DFT results

1. rhombohedral MoY$_{3}$O$_{6}$ (R-3, rhombohedral): DFT-HSE06 highest spin moment of any atom 2.010 μ_B
2. IrRhCdAl (F-43m): LDA+SOC ΔH$_{f}$ -0.4 eV per atom
3. monoclinic ZrHf$_{2}$S$_{6}$ (Cm, monoclinic), -1% uniaxial deformation along [100]: DFT-r2SCAN energy relative to the unstrained structure 0.658 meV atom⁻¹, uniaxial stress σ (positive in tension) -0.916 GPa
4. L12-ordered Cu$_{3}$Ag, with the lattice vectors of PdCu$_{3}$: HSEsol (remark: doubtful) average Fermi velocity 10.50 10⁵ m/s
5. cubic PtPdSi (F-43m, cubic): DFT-HSE06 density of electronic states g(E) within roughly 0.2 eV on either side of the Fermi level 0.361 states/eV per atom, average Fermi velocity 7.898 10⁵ m/s
6. rhombohedral Lu$_{4}$SrBa$_{2}$O$_{9}$ (R3, rhombohedral): DFT-r2SCAN conduction-band effective mass 0.46 m_0
7. CdInPSe (R3m): PET-OMAD-S (machine-learned potential) ΔH$_{f}$ -0.4 eV per atom
8. monoclinic Bi$_{3}$Sr$_{6}$I$_{2}$Br (C2/m, monoclinic): DFT-r2SCAN computed energy band gap 1.3 eV
9. cubic RuLaNaH$_{6}$ (F-43m, cubic): TM ΔH$_{f}$ -0.5 eV per atom
10. rhombohedral YLiSSe (R3m, rhombohedral): DFT-PBEsol reciprocal of the direction-averaged inverse hole effective mass 0.759 m_0, Voigt–Reuss–Hill shear modulus 29.48 GPa, aggregate Young's modulus Y (VRH) 73.57 GPa, elastic stiffness coefficient c$_{11}$ 108.0 GPa, elastic stiffness coefficient c$_{12}$ 30.91 GPa
11. Be2Cd4SeTe5 (P3m1): DFT-r2SCAN minimum optical phonon frequency ω$_{min}$ at the Γ point (imaginary modes negative) 20.42 1/cm, average lattice thermal conductivity at room temperature 3.329 W m-1 K-1, average lattice thermal conductivity of the isotopically pure crystal at room temperature 3.385 W m-1 K-1
12. Pd5AuAg2 (P2/m): DFT-r2SCAN Au-site bond length averaged over the 12 nearest neighbours 2.813 Å